Crystal & Case & Functional & Remark & Result \\
\hline
zirconium-doped HfO$_{2}$ in the polar Pca2_1 phase, Zr on 75% of cation sites & cell and ions relaxed to zero stress, single Zr$_{24}$Hf$_{8}$O$_{64}$ SQS cell, single-domain state, 1 along the long axis, 3 along P measured from the fluorite phase & PBEsol & not checked against measurements & stiffness tensor element c$_{11}$ 375 GPa; stiffness tensor element c$_{22}$ 382 GPa; stiffness tensor element c$_{33}$ 370 GPa; stiffness tensor element c$_{23}$ 127 GPa; stiffness tensor element c$_{13}$ 114 GPa; stiffness tensor element c$_{12}$ 149 GPa \\
Pca2_1 HfO$_{2}$:(Gd,Si) with 6.25% Gd and 3.12% Si on the cation sublattice and 1.56% charge-compensating V_O on the O sublattice & cell and ions relaxed to zero stress, single Hf$_{29}$Gd$_{2}$SiO$_{63}$ SQS cell, single-domain state, 1 along the long axis, 3 along P measured from the fluorite phase & HSE06 & not checked against measurements & stiffness tensor element c$_{11}$ 328 GPa; stiffness tensor element c$_{22}$ 378 GPa; stiffness tensor element c$_{33}$ 390 GPa; stiffness tensor element c$_{23}$ 125 GPa; stiffness tensor element c$_{13}$ 105 GPa; stiffness tensor element c$_{12}$ 124 GPa \\
O-doped wurtzite AlN with O on 6.25% of anion sites and charge-compensating vacancies on 2.08% of cation sites & (0001) film at +1% biaxial strain, Al47N45O3 cell, single domain & PBEsol & not checked against measurements & stiffness tensor element c$_{11}$ 345 GPa; stiffness tensor element c$_{12}$ 117 GPa; stiffness tensor element c$_{13}$ 104 GPa; stiffness tensor element c$_{33}$ 307 GPa; stiffness tensor element c$_{44}$ 110 GPa \\
polar orthorhombic (Pca21) HfO$_{2}$ with Sc on 9.38% of the cation sites and P on 9.38% of the cation sites & cell and ions relaxed to zero stress, single Hf$_{26}$Sc$_{3}$P$_{3}$O$_{64}$ SQS cell, single-domain state, 1 along the long axis, 3 along P measured from the fluorite phase & PBEsol & not checked against measurements & stiffness tensor element c$_{11}$ 263 GPa; stiffness tensor element c$_{22}$ 283 GPa; stiffness tensor element c$_{33}$ 315 GPa; stiffness tensor element c$_{23}$ 124 GPa; stiffness tensor element c$_{13}$ 90 GPa; stiffness tensor element c$_{12}$ 94 GPa \\
boron-doped wurtzite Al$_{0.67}$Sc$_{0.33}$N (16.7% of cation sites) & (0001) film, biaxial strain ε = 0%, one Al$_{24}$Sc$_{16}$B$_{8}$N$_{48}$ quasirandom cell, no domain walls & r²SCAN+rVV10 & not checked against measurements & stiffness tensor element c$_{11}$ 292 GPa; stiffness tensor element c$_{12}$ 154 GPa; stiffness tensor element c$_{13}$ 125 GPa; stiffness tensor element c$_{33}$ 205 GPa; stiffness tensor element c$_{44}$ 97 GPa \\
polar orthorhombic (Pca21) Hf0.25Zr0.75O2 with uncompensated vacancies on 3.12% of the O sites & stress-free, one quasi-random Zr24Hf8O62 cell, single domain, axis 1 the long one and 3 along the polarization as counted from fluorite & r2SCAN & not checked against measurements & stiffness tensor element c$_{11}$ 359 GPa; stiffness tensor element c$_{22}$ 378 GPa; stiffness tensor element c$_{33}$ 353 GPa; stiffness tensor element c$_{23}$ 120 GPa; stiffness tensor element c$_{13}$ 104 GPa; stiffness tensor element c$_{12}$ 141 GPa \\
indium-doped wurtzite Al$_{0.75}$Sc$_{0.25}$N (8.33% of cation sites) & zero external stress, random alloy modelled by one Al$_{32}$Sc$_{12}$In$_{4}$N$_{48}$ SQS, no domain walls & PBEsol & not checked against measurements & stiffness tensor element c$_{11}$ 295 GPa; stiffness tensor element c$_{12}$ 140 GPa; stiffness tensor element c$_{13}$ 124 GPa; stiffness tensor element c$_{33}$ 230 GPa; stiffness tensor element c$_{44}$ 89 GPa \\
polar orthorhombic (Pca21) ZrO2 with La on 6.25% of the cation sites and compensating vacancies on 1.56% of the O sites & (001) film at -1% biaxial strain, one quasi-random Zr30La2O63 cell, single domain, axis 1 the long one and 3 along the polarization as counted from fluorite & PBEsol & not checked against measurements & stiffness tensor element c$_{11}$ 363 GPa; stiffness tensor element c$_{22}$ 346 GPa; stiffness tensor element c$_{33}$ 358 GPa; stiffness tensor element c$_{23}$ 128 GPa; stiffness tensor element c$_{13}$ 121 GPa; stiffness tensor element c$_{12}$ 154 GPa \\
polar orthorhombic ZrO$_{2}$ (S.G. 29, Pca21), 1.56% O site vacancies, uncompensated & monodomain (001) film under 0% biaxial epitaxial strain, Zr$_{32}$O$_{63}$ cell, long axis along 1, polarization (relative to fluorite) along 3 & r²SCAN+rVV10 & not checked against measurements & stiffness tensor element c$_{11}$ 375 GPa; stiffness tensor element c$_{22}$ 380 GPa; stiffness tensor element c$_{33}$ 356 GPa; stiffness tensor element c$_{23}$ 121 GPa; stiffness tensor element c$_{13}$ 110 GPa; stiffness tensor element c$_{12}$ 148 GPa \\
wurtzite Al$_{0.67}$Sc$_{0.33}$N carrying Ti on the cation sublattice at 8.33% site occupancy and C on the anion sublattice at 8.33% site occupancy & zero external stress, random alloy modelled by one Al$_{28}$Sc$_{16}$Ti$_{4}$C$_{4}$N$_{44}$ SQS, no domain walls & HSE06 & not checked against measurements & stiffness tensor element c$_{11}$ 306 GPa; stiffness tensor element c$_{12}$ 156 GPa; stiffness tensor element c$_{13}$ 136 GPa; stiffness tensor element c$_{33}$ 184 GPa; stiffness tensor element c$_{44}$ 110 GPa \\
boron-doped wurtzite Al$_{0.67}$Sc$_{0.33}$N (8.33% of cation sites) & (0001) film, biaxial strain ε = +3%, one Al$_{28}$Sc$_{16}$B$_{4}$N$_{48}$ quasirandom cell, no domain walls & r²SCAN+rVV10 & not checked against measurements & stiffness tensor element c$_{11}$ 278 GPa; stiffness tensor element c$_{12}$ 131 GPa; stiffness tensor element c$_{13}$ 123 GPa; stiffness tensor element c$_{33}$ 144 GPa; stiffness tensor element c$_{44}$ 120 GPa \\
AlN (wurtzite), Mg content 16.7% and Ti content 16.7% of cation sites & (0001) film, biaxial strain ε = -3%, one Al$_{32}$Mg$_{8}$Ti$_{8}$N$_{48}$ quasirandom cell, no domain walls & r²SCAN+rVV10 & not checked against measurements & stiffness tensor element c$_{11}$ 372 GPa; stiffness tensor element c$_{12}$ 171 GPa; stiffness tensor element c$_{13}$ 126 GPa; stiffness tensor element c$_{33}$ 348 GPa; stiffness tensor element c$_{44}$ 85 GPa \\
AlN (wurtzite), Zn content 4.17% and Si content 4.17% of cation sites & zero external stress, random alloy modelled by one Al$_{44}$Zn$_{2}$Si$_{2}$N$_{48}$ SQS, no domain walls & r2SCAN & not checked against measurements & stiffness tensor element c$_{11}$ 402 GPa; stiffness tensor element c$_{12}$ 137 GPa; stiffness tensor element c$_{13}$ 105 GPa; stiffness tensor element c$_{33}$ 386 GPa; stiffness tensor element c$_{44}$ 120 GPa \\
Ba-doped polar orthorhombic ZrO$_{2}$ (Pca2₁) with Ba on 6.25% of cation sites and charge-compensating vacancies on 3.12% of O sites & (111) film, +2% biaxial strain, Zr$_{30}$Ba$_{2}$O$_{62}$ SQS cell, single domain, axis 1 = long axis, axis 3 ∥ P (fluorite reference) & LDA & not checked against measurements; the polar phase is strongly distorted & stiffness tensor element c$_{11}$ 292 GPa; stiffness tensor element c$_{22}$ 332 GPa; stiffness tensor element c$_{33}$ 338 GPa; stiffness tensor element c$_{23}$ 98 GPa; stiffness tensor element c$_{13}$ 88 GPa; stiffness tensor element c$_{12}$ 100 GPa \\
polar orthorhombic (Pca21) ZrO2 with Y on 6.25% of the cation sites and Nb on 6.25% of the cation sites & stress-free, one quasi-random Zr28Y2Nb2O64 cell, single domain, axis 1 the long one and 3 along the polarization as counted from fluorite & LDA & not checked against measurements & stiffness tensor element c$_{11}$ 390 GPa; stiffness tensor element c$_{22}$ 386 GPa; stiffness tensor element c$_{33}$ 364 GPa; stiffness tensor element c$_{23}$ 131 GPa; stiffness tensor element c$_{13}$ 126 GPa; stiffness tensor element c$_{12}$ 161 GPa \\
polar orthorhombic (Pca21) HfO$_{2}$ with La on 6.25% of the cation sites and Ta on 6.25% of the cation sites & (001) film, +2% biaxial strain, Hf$_{28}$La$_{2}$Ta$_{2}$O$_{64}$ SQS cell, single domain, axis 1 = long axis, axis 3 ∥ P (fluorite reference) & r²SCAN+rVV10 & not checked against measurements & stiffness tensor element c$_{11}$ 202 GPa; stiffness tensor element c$_{22}$ 358 GPa; stiffness tensor element c$_{33}$ 343 GPa; stiffness tensor element c$_{23}$ 106 GPa; stiffness tensor element c$_{13}$ 53 GPa; stiffness tensor element c$_{12}$ 59 GPa \\
boron-doped wurtzite AlN (16.7% of cation sites) & (0001) film, biaxial strain ε = -3%, one Al$_{40}$B$_{8}$N$_{48}$ quasirandom cell, no domain walls & PBEsol & not checked against measurements; linear only in small strains & stiffness tensor element c$_{11}$ 477 GPa; stiffness tensor element c$_{12}$ 194 GPa; stiffness tensor element c$_{13}$ 118 GPa; stiffness tensor element c$_{33}$ 339 GPa; stiffness tensor element c$_{44}$ 109 GPa \\
wurtzite AlN with Li on 4.17% of the cation sites and Ta on 4.17% of the cation sites & stress-free, one quasi-random Al44Li2Ta2N48 cell, single domain & PBEsol & not checked against measurements & stiffness tensor element c$_{11}$ 346 GPa; stiffness tensor element c$_{12}$ 132 GPa; stiffness tensor element c$_{13}$ 109 GPa; stiffness tensor element c$_{33}$ 300 GPa; stiffness tensor element c$_{44}$ 103 GPa \\
AlN (wurtzite), Sr content 4.17% and Si content 4.17% of cation sites & zero external stress, random alloy modelled by one Al$_{44}$Sr$_{2}$Si$_{2}$N$_{48}$ SQS, no domain walls & HSE06 & not checked against measurements & stiffness tensor element c$_{11}$ 372 GPa; stiffness tensor element c$_{12}$ 136 GPa; stiffness tensor element c$_{13}$ 110 GPa; stiffness tensor element c$_{33}$ 359 GPa; stiffness tensor element c$_{44}$ 111 GPa \\
tellurium-doped Hf$_{0.5}$Zr$_{0.5}$O$_{2}$ in the polar Pca2_1 phase, Te on 12.5% of cation sites & cell and ions relaxed to zero stress, single Hf$_{14}$Zr$_{14}$Te$_{4}$O$_{64}$ SQS cell, single-domain state, 1 along the long axis, 3 along P measured from the fluorite phase & HSE06 & not checked against measurements & stiffness tensor element c$_{11}$ 331 GPa; stiffness tensor element c$_{22}$ 345 GPa; stiffness tensor element c$_{33}$ 355 GPa; stiffness tensor element c$_{23}$ 115 GPa; stiffness tensor element c$_{13}$ 99 GPa; stiffness tensor element c$_{12}$ 138 GPa \\
polar o-Hf$_{0.5}$Zr$_{0.5}$O$_{2}$ co-doped with cation-site La (6.25%) and anion-site F (3.12%) & cell and ions relaxed to zero stress, single Hf$_{15}$Zr$_{15}$La$_{2}$O$_{62}$F$_{2}$ SQS cell, single-domain state, 1 along the long axis, 3 along P measured from the fluorite phase & r2SCAN & not checked against measurements & stiffness tensor element c$_{11}$ 322 GPa; stiffness tensor element c$_{22}$ 377 GPa; stiffness tensor element c$_{33}$ 374 GPa; stiffness tensor element c$_{23}$ 130 GPa; stiffness tensor element c$_{13}$ 100 GPa; stiffness tensor element c$_{12}$ 130 GPa \\
ZnO (wurtzite) & (0001) film, -3% biaxial strain, single-domain & r2SCAN & not checked against measurements & stiffness tensor element c$_{11}$ 215 GPa; stiffness tensor element c$_{12}$ 139 GPa; stiffness tensor element c$_{13}$ 128 GPa; stiffness tensor element c$_{33}$ 286 GPa; stiffness tensor element c$_{44}$ 31 GPa \\
polar orthorhombic (Pca21) Hf0.5Zr0.5O2 & (111) film at 0% biaxial strain, one quasi-random Hf16Zr16O64 cell, single domain, axis 1 the long one and 3 along the polarization as counted from fluorite & PBEsol & not checked against measurements & stiffness tensor element c$_{11}$ 382 GPa; stiffness tensor element c$_{22}$ 389 GPa; stiffness tensor element c$_{33}$ 377 GPa; stiffness tensor element c$_{23}$ 129 GPa; stiffness tensor element c$_{13}$ 116 GPa; stiffness tensor element c$_{12}$ 151 GPa \\
polar orthorhombic (Pca21) ZrO$_{2}$ with La on 12.5% of the cation sites and compensating vacancies on 3.12% of the O sites, with the dopants filling adjacent cation planes in turn, normal to the polar phase's b axis & mechanically free, Zr$_{28}$La$_{4}$O$_{62}$ cell, monodomain, long axis as 1, polarization as 3, sign of P taken from the fluorite reference & LDA & not checked against measurements; linear only in small strains & stiffness tensor element c$_{11}$ 309 GPa; stiffness tensor element c$_{22}$ 362 GPa; stiffness tensor element c$_{33}$ 357 GPa; stiffness tensor element c$_{23}$ 140 GPa; stiffness tensor element c$_{13}$ 112 GPa; stiffness tensor element c$_{12}$ 151 GPa \\